Mg2RuGa3 [P63/mmc] was studied in r2SCAN meta-GGA, where its mean interband ε2 from 800 to 2500 nm equals 28. Within r2SCAN meta-GGA, Y7La3 [C2/m, #12] is found to have an elastic constant (C11) of 70.0 GPa, an elastic constant (C12) of 21.0 GPa, an elastic constant (C13) of 12.0 GPa, an elastic constant (C22) of 69.3 GPa, an elastic constant (C23) of 9.0 GPa and an elastic constant (C33) of 68.0 GPa. Within r2SCAN meta-GGA, Zn5CuLa2 [Cmcm, #63] is found to have a states at the Fermi level of 0.73 per eV per atom. Pd4LaB [P6/mmm, #191] was studied in r2SCAN meta-GGA, where its mean interband ε2 from 800 to 2500 nm equals 32.